First-principles data

[TASK on r2SCAN geometries] InP (F-43m) at a substitutional O doping level of 7.3×10²⁰ cm⁻³ (P-site dopant fraction x = 3.7%), periodic array of neutral dopants, at the undoped r2SCAN+rVV10 lattice, no spin-orbit coupling (remark: not checked against measurements; its carriers are neither clearly free nor bound; the conduction band edge is ill-defined): doping-induced shift of the lowest level of the split conduction band edge = -1.333 eV, fraction of conduction-band-edge spectral weight in the lowest of the split levels = 29 %, energy shift on doping of the second-lowest component of the split conduction band minimum = 0.254 eV, fraction of conduction-band-edge spectral weight in the second lowest of the split levels = 65 %
[TASK on r2SCAN geometries] SiGe (F-43m) with N on 3.7% of the Ge sites (8.7×10²⁰ cm⁻³), ordered alloy, periodic array of neutral dopants, at the undoped r2SCAN lattice, site symmetry 3m, no spin-orbit coupling (remark: not checked against measurements; another form is close in energy, and other methods may prefer it; the conduction band edge is ill-defined): change in energy on doping of the lowest component of the split majority-spin conduction band edge = -0.188 eV, spectral weight of the lowest sublevel of the split conduction band edge (majority spin) = 45 %, energy shift upon doping of the second-lowest majority-spin level of the split conduction band minimum = 0.167 eV, spectral weight of the second-lowest level into which the conduction band edge splits (majority spin) = 38 %, shift on doping of the third-lowest level into which the conduction band edge splits (majority spin) = 0.484 eV, spectral weight of the third-lowest level into which the conduction band edge splits (majority spin) = 8 %
[HSE06 on r2SCAN geometries] hexagonal SiC (4H, P6₃mc) with 1.3×10²¹ Bi atoms/cm³ occupying 2.78% of the C positions, periodic array of neutral dopants, site beside 4 Si (hexagonal), at the undoped r2SCAN lattice, site symmetry 3m, no spin-orbit coupling (remark: not checked against measurements; another form is close in energy, and other methods may prefer it; dopant states pin the Fermi level, so the carrier count is an estimate): change in energy on doping of the lowest component of the split majority-spin conduction band edge = -0.418 eV, spectral weight of the lowest sublevel of the split conduction band edge (majority spin) = 53 %, energy shift upon doping of the second-lowest majority-spin level of the split conduction band minimum = -0.034 eV, spectral weight of the second-lowest level into which the conduction band edge splits (majority spin) = 36 %
[LAK on r2SCAN geometries] 4H-SiC (P63mc) with B on 2.08% of the Si sites (1.0×10²¹ cm⁻³), periodic array of neutral dopants, site beside 4 C (hexagonal), at the undoped r2SCAN lattice, site symmetry 3m, no spin-orbit coupling (remark: not checked against measurements; another form is close in energy, and other methods may prefer it): doping-induced shift of the lowest level of the split conduction band edge = 0.073 eV, fraction of conduction-band-edge spectral weight in the lowest of the split levels = 92 %, energy shift on doping of the second-lowest component of the split conduction band minimum = 0.249 eV, fraction of conduction-band-edge spectral weight in the second lowest of the split levels = 8 %
[TASK on r2SCAN geometries] InP:Sn (F-43m, [Sn] = 1.2×10²¹ cm⁻³, 6.25% of the In sublattice), periodic array of neutral dopants, at the undoped r2SCAN+rVV10 lattice, no spin-orbit coupling (remark: not checked against measurements; its carriers are neither clearly free nor bound; the conduction band edge is ill-defined): change in energy on doping of the lowest component of the split majority-spin conduction band edge = -0.336 eV, spectral weight of the lowest sublevel of the split conduction band edge (majority spin) = 78 %, energy shift upon doping of the second-lowest majority-spin level of the split conduction band minimum = 0.587 eV, spectral weight of the second-lowest level into which the conduction band edge splits (majority spin) = 19 %
[LAK on r2SCAN geometries] GaAs (F-43m) with O on 6.25% of the As sites (1.4×10²¹ cm⁻³), periodic array of neutral dopants, at the undoped r2SCAN lattice, no spin-orbit coupling (remark: not checked against measurements; its carriers are neither clearly free nor bound; the conduction band edge is ill-defined): doping-induced shift of the lowest level of the split conduction band edge = -1.287 eV, fraction of conduction-band-edge spectral weight in the lowest of the split levels = 52 %, energy shift on doping of the second-lowest component of the split conduction band minimum = 0.719 eV, fraction of conduction-band-edge spectral weight in the second lowest of the split levels = 28 %, shift ΔE of the third-lowest CBM-derived level upon doping = 1.188 eV, spectral weight of the third-lowest level into which the conduction band edge splits = 15 %
[LAK on r2SCAN+rVV10 geometries] 2H-MoSe2 (P63/mmc) with Cl on 2.08% of the Se sites (6.7×10²⁰ cm⁻³), bulk layered crystal, periodic array of neutral dopants, at the undoped r2SCAN+rVV10 lattice, no spin-orbit coupling (remark: not checked against measurements): doping-induced shift of the lowest level of the split conduction band edge = -0.105 eV, fraction of conduction-band-edge spectral weight in the lowest of the split levels = 45 %, energy shift on doping of the second-lowest component of the split conduction band minimum = 0.007 eV, fraction of conduction-band-edge spectral weight in the second lowest of the split levels = 47 %
[HSE06 on r2SCAN geometries] InGaZnO4 (R3m) with Ce on 25% of the Ga sites (3.1×10²¹ cm⁻³), crystal with Ga and Zn in separate layers, periodic array of neutral dopants, at the undoped r2SCAN lattice, no spin-orbit coupling (remark: not checked against measurements; the conduction band edge is ill-defined): change in energy on doping of the lowest component of the split majority-spin conduction band edge = -0.573 eV, spectral weight of the lowest sublevel of the split conduction band edge (majority spin) = 40 %, energy shift upon doping of the second-lowest majority-spin level of the split conduction band minimum = 0.820 eV, spectral weight of the second-lowest level into which the conduction band edge splits (majority spin) = 45 %